{"formula": "La2Ba2O5", "sg": "P2_1/c", "case": "ε_biax = -0.75% in the (001) plane", "xc": "HSE06", "theoretical direct gap E_g,dir [eV]": 5.380}
{"formula": "zinc silicate-II", "case": "[001] axis strained uniaxially by -3%", "xc": "HSE06@PBE", "theoretical direct gap E_g,dir [eV]": 4.784, "measured": "unstrained Zn2SiO4 (willemite, R-3): band gap 5.4 eV"}
{"formula": "Rb2SbSeCl5", "sg": "I4mm", "xc": "TPSSh", "theoretical direct gap E_g,dir [eV]": 1.090}
{"formula": "ordered In0.75Ga0.25Sb", "sg": "I-42m", "case": "ε = +2% along [110], all other strain components zero", "xc": "HSE06", "theoretical direct gap E_g,dir [eV]": 0.160}
{"formula": "ordered GaTe0.5S0.5", "sg": "R3m", "case": "ε = -3% along [1-100], all other strain components zero", "xc": "evGW0@r2SCAN", "theoretical direct gap E_g,dir [eV]": 1.655}
{"formula": "Sn3TiO8", "sg": "Immm", "case": "ε_biax = +2% in the (001) plane", "xc": "r2SCAN", "theoretical direct gap E_g,dir [eV]": 2.213}
{"formula": "BaBiCuS3", "sg": "Cmcm", "xc": "vdW-DF", "theoretical direct gap E_g,dir [eV]": 1.639}
{"formula": "AgCuY2Se4", "sg": "Pm", "case": "ε_biax = -2.4% in the (001) plane", "xc": "HSE06", "theoretical direct gap E_g,dir [eV]": 2.342}